Calculated properties

[r2SCAN+rVV10] fluorinated monoclinic HfO₂(1̄11) surface (18.3 F/nm²), surface Hf atom (bonded to 3 O and 4 F, and to O of the adsorbate; 2.1 Å below the adsorbate-free surface's top heavy atom) beside intact adsorbed H2O2, coverage = 0.76/nm2 (remark: the surface is metastable, as it has a lower form; a bond of the surface opens): minimum bond distance r_min(Hf–O) = 1.96 Å, maximum Hf–O bond length = 2.29 Å, minimum bond distance r_min(Hf–F) = 2.04 Å, maximum Hf–F bond length = 2.37 Å, distance from surface Hf to the bonded O atom of the adsorbate = 2.33 Å